{"compound": "OH-terminated amorphous HfO2 (6.7 OH nm⁻²)", "system": "reaction [C2H2N3]* + HfCp(NMe2)3 → NMe2* + [C2H2N3]Hf(C5H5)(NMe2)2* (HfCp(NMe2)3 = (cyclopentadienyl)tris(dimethylamido)hafnium) at a full inhibitor layer of 1,2,4-triazole (bound by triazole + OH* → C2H2N3* + H2O; 4.2 per nm²), simulation cell cross-section 1.19 nm²", "method": "optB88-vdW//r²SCAN+rVV10", "remark": "not checked against measurements; one patch of a glass that a learned potential made", "adsorbed-product state energy with respect to the isolated reactants [eV]": -0.73}